Calculated properties

| Compound | Space group | System | Functional | Remark | Nearest-neighbor H-O distance (charge state +1) [Å] |
|---|---|---|---|---|---|
| tetragonal barium titanate | P4mm, #99 | interstitial H | r2SCAN | the perfect host is probably unstable at 0 K | 0.97 |